Simulation summary

- missing O atom near the interface of a HfO2 film on Ge(001), 1.2 Å into the amorphous HfO2 from interface 1, the upper (001) face of Ge against HfO2, at a site bonded to 1 Ge + 1 Hf: TASK (remark: one site in one model; shallow levels aren't counted; includes a wider rearrangement of the stack; the defect moves or rebonds away from this site; a lower structure may be missing) equilibrium charge state for any Fermi level position in the Ge gap 2 e
- missing O atom near the interface of a GeO2 film on Ge(001), 0.4 Å from interface 1 on the amorphous GeO2 side: HISS (remark: one site in one model; shallow levels aren't counted) equilibrium charge state for any Fermi level position in the Ge gap 0.00 e